We ran hybrid DFT (HSE06) on double perovskite Ba2LuNbO6 and found that its formation enthalpy is -3.21 eV atom⁻¹.
We ran HSE06 without dispersion (on r2SCAN+rVV10's structures) on S3Ti (P2_1/m, monoclinic) (scheme: MBD-FI, parts: layers) and found that its HSE06 interlayer binding energy without van der Waals correction is -2.2 meV/Å².
When the Al2Si4W3(001) surface (C2, monoclinic) is calculated with DFT (r2SCAN), the oxygen adsorption energy calculated with the r²SCAN functional is -1.46 eV, the carbon adsorption energy calculated with the r²SCAN functional is 1.80 eV and the E_ads(C) − E_ads(O) (r2SCAN) is 3.26 eV.
We ran DFT (r2SCAN) on Ir3Zn5 (Cmmm) (remark: with spin-orbit coupling) and found that its E_hull (compound itself excluded from the hull) is 52 meV/atom.
When the (10-11) surface of Ti2GeO6 (P-31m) is calculated with r2SCAN+U+rVV10, the surface energy γ is 1.01 J m⁻².
We ran DFT (r2SCAN) on the Ni2SiTi(10-12) surface (P6_3/mmc, hexagonal) (treated as non-magnetic) and found that its surface energy γ is 2.46 J m⁻².
When Ru3Ta (Pm-3m, cubic) is calculated with DFT (r2SCAN), the shear modulus is 137 GPa and the Young's modulus E is 358 GPa.
When BaMgO4Si (P6_3, hexagonal) is calculated with G₀W₀@r2SCAN (with r2SCAN's spin-orbit coupling added), the theoretical lowest direct G₀W₀ quasiparticle gap including SOC is 7.14 eV and the theoretical ΔEg (direct minus fundamental, SOC-corrected G0W0) is 0.00 eV.
When B2Co13Y3 (P6/mmm, hexagonal) is calculated with DFT (r2SCAN), the formation enthalpy is -0.16 eV atom⁻¹.
We ran r2SCAN+U on Li3O24P5W4 (Cc, monoclinic) (remark: the magnetic order is undecided) and found that its largest local moment is 0.35 μ_B, its μ_0M_s is 0.10 T and its ferromagnetic stabilization energy relative to the lowest competing magnetic order is 0.0 meV per magnetic atom.
We ran DFT (r2SCAN) on stannite-type Cu2SiTe4Zn and found that its theoretical minimum vertical gap between the valence and conduction bands is 0.58 eV. As measured, it has a band gap of 1.47 eV (tetragonal).
We ran DFT (r2SCAN) on Al4Ni15V (P4/mmm, tetragonal) and found that its shear modulus is 107 GPa and its Young's modulus E is 274 GPa.
When the Co5Ir2(112) surface (C2/m, monoclinic) is calculated with DFT (r2SCAN), the surface energy γ is 2.20 J m⁻².
We ran r2SCAN+rVV10 on perovskite LaO3Pd and found that its formation enthalpy is -2.21 eV atom⁻¹.
We ran r2SCAN+rVV10 on Mg2Zn3Se5 (I-4m2) and found that its density ρ is 4.45 g/cm3, its E_hull (compound itself excluded from the hull) is 22 meV/atom and its E_coh is 3.27 eV atom⁻¹.
When O7Pb2Y2 (Fd-3m, cubic) is calculated with r2SCAN+rVV10, the formation enthalpy is -2.38 eV atom⁻¹.
When interstitial Cd (Cd_i) in AsBi3Te6 (R3m, rhombohedral) is calculated with r2SCAN+rVV10, against HSE06's band edges, the donor energy level below the bottom of the conduction band is 0.17 eV and the depth of the defect's deepest level from the nearer band edge is 0.17 eV.
We ran DFT (r2SCAN) on the MnSb2Sc6(11-20) surface (P-62m, hexagonal) and found that its surface energy γ is 1.12 J m⁻².
When N32Si15V (R-3, rhombohedral) is calculated with DFT (r2SCAN) (remark: the magnetic order is undecided), the net magnetic moment μ is 0.02 μ_B/atom.
We ran DFT (r2SCAN) on O4VZn2 (P4_122, tetragonal) (remark: the magnetic order is undecided) and found that its largest local moment is 0.80 μ_B, its μ_0M_s is 0.16 T and its ferromagnetic stabilization energy relative to the lowest competing magnetic order is 1 meV per magnetic atom.
When GeTh2 (I4/mcm, tetragonal) is calculated with DFT (r2SCAN), the compression modulus is 83 GPa.
When Y18Cu6TiSi5S42 (R3) is calculated with DFT (r2SCAN), the smallest principal value of the conduction-band effective mass tensor is 13.61 m0, the heaviest principal electron mass is 21.92 m0, the interband spacing to the next-higher band at the electron band edge is 0.05 eV, the smallest splitting between the lowest and next conduction bands near the conduction band minimum is 0.00 eV, the abs(Ec↑ − Ec↓) is 0.00 eV and the effective hole mass mh* along the direction of smallest mass is 1.26 m0.
We ran r2SCAN+U+rVV10 on Cr2Cu5O10 (P-1, triclinic) and found that its shear modulus is 36 GPa and its Young's modulus E is 93 GPa.
When the GaO4Ru(11-1) surface (P2/c, monoclinic) is calculated with DFT (r2SCAN), the ionisation energy is 6.53 eV.
When Hf4S8Tl (R-3m, rhombohedral) is calculated with r2SCAN+rVV10, the formation enthalpy is -1.67 eV atom⁻¹.
We ran r2SCAN+rVV10 on GeO4Ti (I4_1md, tetragonal) and found that its compression modulus is 248 GPa.
When BiInTe2 (R-3m) is calculated with DFT (r2SCAN), the cell volume per atom is 33.7 Å3/atom.
We ran r2SCAN+U on the neutral O vacancy (V_O) in B2CrO6Y (R-3, rhombohedral) (O-rich) and found that its ΔEf is 6.55 eV.
When the NiAs-type PV(10-10) surface (P6_3/mmc, hexagonal) is calculated with DFT-PBEsol, the surface energy γ is 1.93 J m⁻².
When the MgZr8(061) surface (Cmcm, orthorhombic) is calculated with DFT-PBEsol, the surface energy γ is 1.66 J m⁻².
When F6GeSn (I4/mcm, tetragonal) (treated as non-magnetic) is calculated with r2SCAN0, the cell volume per atom is 17.8 Å3/atom.
When Si substituting for P (Si_P) in LiO10P3Sn2 (P2_1/c, monoclinic) is calculated with the study of a defect (r2SCAN, against HSE06's band edges, with one trapped carrier's self-interaction removed), the defect formation energy for a midgap Fermi level, minimized over the allowed atomic chemical potentials is 1.36 eV.